Simulation summary

Crystal & Space group & Case & Theory & Frequency of the lowest Γ-point optical mode (negative values denote imaginary frequencies) [cm⁻¹] \\
\hline
trigonal Hg$_{8}$Se$_{5}$Te$_{3}$ & P3m1, no. 156 & - & PET-OMAD-S (machine-learned potential) & 11.21 \\
rhombohedral HfSeH$_{2}$ & R3m, no. 160 & -0.75% biaxial strain in the (0001) plane & BLYP & 156.6 \\
rhombohedral BiNaSe$_{2}$ & R$\bar{3}$m, no. 166 & on the lattice of NaErSe2 & PET-OMat-S (machine-learned potential) & 84.01 \\
Sr2Mn2OSe2F2 & I4/mmm & at 12 GPa & PBEsol & 116.7 \\